Computed values

Pd₂CoIn [No. 123] by MACE-MPA-0 (machine-learned potential) => shear modulus (Hill average) 53.99 GPa, Young's modulus (Hill average) 142.6 GPa, elastic constant C11 177.5 GPa, elastic constant C12 102.2 GPa, elastic constant C13 113.7 GPa, elastic constant C33 176.8 GPa
NaCuBrI [P3m1] by HSE (remark: doubtful) => hole mass (harmonic mean over directions) 0.677 m_e
Ba2UAu2S5 [C2/m] by r²SCAN (remark: doubtful: the cell isn't fully relaxed) => formation energy -1.56 eV/atom
TaRh [Pmma] by r²SCAN => volume 15.6 Å³/atom